Computed values

HSE06 + transition-state theory with a kT/h prefactor gives a regular Si-N bond near the Si4O5N2/Si(001) interface (0.9 Å into the Si from interface 1, total charge 0, reaction: Si-N + H2O → Si-OH + H-N) (remark: one path at one site in one model; the bonds that change differ from those named; not checked against measurements) a log10 of the zero-point-corrected forward rate per second (at 125 °C) of -35.8, a log10 of the zero-point-corrected forward rate per second (at 400 °C) of -15.6, a log10 of the zero-point-corrected reverse rate per second (at 125 °C) of -16.9 and a log10 of the zero-point-corrected reverse rate per second (at 400 °C) of -4.5. RPBE + transition-state theory with a kT/h prefactor gives near-interface Si dangling bond (back bonds: 2 Si, 1 O) in HfO2 on Si(001) (0.6 Å into the Si from interface 2, the lower (001) face of Si against HfO2, total charge 0, reaction: Si-H → bare Si + H on a nearby anion) (remark: one path at one site in one model; an end point may not be fully relaxed; the same calculation in HSE06 missed its lab check) a log10 of the zero-point-corrected forward rate per second (at 125 °C) of -4.3 and a log10 of the zero-point-corrected forward rate per second (at 400 °C) of 2.9.